Formula  Symmetry  Theory  Formation energy [eV atom⁻¹]
KInP₂ (potassium indium phosphide)  C222₁  r2SCAN+rVV10  -0.44